Simulation summary

Calculations on CdAg7 in Cmmm (-2% equibiaxial strain in (010)) with DFT-LDA yield a density of states within about 0.2 eV of the Fermi level of 0.266 states/eV per atom and a mean in-plane stress, positive in tension of -2.714 GPa.